Simulation summary

Within LDA+U, Mg2CdZnO4 [P3m1] (P3m1 order with 10% unlike pairs) (remark: doubtful: it includes the strain energy of another functional's geometry) is found to have a relative energy taking the P3m1 atomic ordering with 40% unlike-species pairs as zero of 5.435 meV atom⁻¹. ordered Ga₀.₅In₀.₂₅Al₀.₂₅P [P3m1] (P3m1-ordered, unlike-pair fraction 30%) was studied in PBE+D4 (remark: doubtful: it includes the strain energy of another functional's geometry), where its relative energy taking the P3m1 atomic ordering with 40% unlike-species pairs as zero equals -1.746 meV atom⁻¹. NbMoSe2S2 [P3m1] (P3m1 order with 20% unlike pairs) was studied in PET-OMAD-S (machine-learned potential) (remark: doubtful: it includes the strain energy of another functional's geometry), where its relative energy taking the P3m1 atomic ordering with 40% unlike-species pairs as zero equals -7.381 meV atom⁻¹. ordered In₀.₅Ga₀.₂₅Al₀.₂₅N [P3m1] (P3m1-ordered, unlike-pair fraction 20%) was studied in DFT-LDA (remark: doubtful: it includes the strain energy of another functional's geometry), where its relative energy taking the P3m1 atomic ordering with 40% unlike-species pairs as zero equals 1.025 meV atom⁻¹. Within DFT-LDA, TaNbSi2C4 [P3m1] (P3m1 order with 20% unlike pairs) (remark: doubtful: it includes the strain energy of another functional's geometry) is found to have a relative energy taking the P3m1 atomic ordering with 40% unlike-species pairs as zero of -91.26 meV atom⁻¹. ordered GaTe₀.₅Se₀.₅ [P6̄m2] (P6̄m2-ordered, unlike-pair fraction 35%) was studied in DFT-LDA (remark: doubtful: it includes the strain energy of another functional's geometry), where its relative energy taking the P3m1 atomic ordering with 40% unlike-species pairs as zero equals 0.411 meV atom⁻¹. Janus SnSSe (P3m1-ordered, unlike-pair fraction 50%) was studied in rev-vdW-DF2, where its relative energy taking the P3m1 atomic ordering with 40% unlike-species pairs as zero equals 0.822 meV atom⁻¹.